- gaseous TiCl3(hfac), name: trichloro(hexafluoroacetylacetonato)titanium: ωB97M-V//ωB97X-D3(BJ) energy change of the cation on relaxation from the neutral geometry -0.64 eV, energy change of the anion on relaxation from the neutral geometry -0.58 eV
- adsorbate-free (100) surface of Si0.5Ge0.5 with p(2×2)-ordered tilted dimers, Cl atom (bonded to Al, and to Si of the surface) of intact adsorbed AlCl3, coverage 0.82 per nm²: HSE06 ΔSCF on r²SCAN+rVV10 geometries (remark: its lab check passed, but had no case like this; one random arrangement of the alloy) BE(Cl 2p3/2) relative to E_vac of the surface prior to adsorption (single-line experimental calibration) 204.57 eV